r2SCAN on r2SCAN+rVV10 geometries gives a surface Si atom (bonded to 3 N, and to C of the adsorbate; 0.5 Å above the adsorbate-free surface's top heavy atom; one of 2 alike) beside reacted GaMe3 (split into CH3Ga (on N) and 2 × CH3 (on Si)) on bare (10-10) face of beta-Si3N4 (adsorbate coverage of 0.76 per nm²) (remark: other products may be lower) a Bader charge on Si in the ground state of 3.03 e, a net Bader charge of the core-ionized silicon atom, core-hole charge included of 2.75 e and a peak-to-peak variation of the initial-state silicon 2p3/2 shift among like atoms of 0.19 eV.